[r2SCAN+rVV10] Cs₂PbNiCl₆ in Fm3̄m, cubic: cell volume per atom = 29 Å^3/atom
[r2SCAN+U] MnFeF₅ in C2/m, monoclinic: cell volume per atom = 15 Å^3/atom
[PBE+U] nickel metaborate (NiB₂O₄) in C2/c, monoclinic: cell volume per atom = 8 Å^3/atom
[r2SCAN+U] CsCo(SO₄)₂ in P1̄, triclinic: cell volume per atom = 15 Å^3/atom